{"compound": "C11H12FIN4O3", "space_group": "P1", "system": "at 2 GPa", "method": "r2SCAN+D3(BJ)", "remark": "doubtful: two programs disagree under rVV10", "me* [m_e]": 1.60}